Simulation summary

compound  space group  method  result
trigonal ScHf3O2S2  P3m1, no. 156  BEEF-vdW  ΔHf -1.8 eV/atom
trigonal ordered Cd0.375Zn0.625O  P3m1, no. 156  GW (G0W0 from HSE06)  theoretical smallest direct gap 1.489 eV